Mg6Cu16Si7-type Ge7Hf6Ni16 by r2SCAN meta-GGA => theoretical density 10.99 g/cm^3, decomposition energy ΔEd (compound minus competing phases) -33 meV/atom, crystal binding energy relative to isolated atoms 5.41 eV/atom, D(EF) 0.52 per eV per atom
ScGe (scandium monogermanide) (P6_3/mmc) by DFT (PBEsol) => rigidity modulus 45 GPa, modulus of elasticity in tension 114 GPa
GeNdNi (112) (I4_1md) by r2SCAN meta-GGA => adsorption energy of intact CH4 (r²SCAN) -0.19 eV
AlFeRuV (P4/nmm) by r2SCAN meta-GGA => theoretical density 7.51 g/cm^3, decomposition energy ΔEd (compound minus competing phases) 39 meV/atom, crystal binding energy relative to isolated atoms 5.27 eV/atom, D(EF) 0.44 per eV per atom
Cr2Ge3O12 (I-4) by HSE06 hybrid DFT => calculated minimum direct energy gap 4.41 eV, bandgap calculated with spin–orbit coupling (SOC) 4.29 eV
RbBa3TaO6 (R-3c) by r2SCAN meta-GGA => net magnetic moment μ 0.00 μB per atom
BaSc2Zr2C3 (P21/m) by DFT (PBEsol) => theoretical density 4.31 g/cm^3, decomposition energy ΔEd (compound minus competing phases) 35 meV/atom, D(EF) 0.53 per eV per atom
Fe13Ir3 (211) (P4/mmm) by r2SCAN meta-GGA => surface energy σ 2.69 J m-2
HP3Si5 (R3m) by r2SCAN meta-GGA => bulk modulus B 29 GPa
O32PtTi15 (P1) by r2SCAN meta-GGA => calculated electronic band gap 1.99 eV
Ca2Pb4S7Sr (C2/m) by a search for surface states (r²SCAN+rVV10) (remark: may differ on a face or cut of like energy) => calculated total extent of surface states into the band gap 0.03 eV, calculated extension of filled surface states into the gap from the valence band edge 0.00 eV, calculated band gap narrowing due to unoccupied surface states 0.03 eV
AgBiF4 (P4/mmm), (102) surface by r2SCAN meta-GGA => surface energy σ 0.41 J m-2
Mo5PtTa6 (Immm) by r2SCAN meta-GGA => formation enthalpy -0.31 eV/atom
gamma-tungsten trioxide (001), on: cation by r2SCAN meta-GGA => adsorption energy E_ads of H2O on a surface metal or metalloid cation -0.99 eV, adsorption energy E_ads of NH3 on a surface metal or metalloid cation -1.29 eV, adsorption energy difference (H2O minus NH3) at a metal or metalloid cation site 0.30 eV
Al4Co (Cmmm) by r2SCAN meta-GGA => calculated electronic band gap 0.00 eV
NbSb4TiZn2Zr8 (P4_2/mcm) by r²SCAN+rVV10 => formation enthalpy -0.67 eV/atom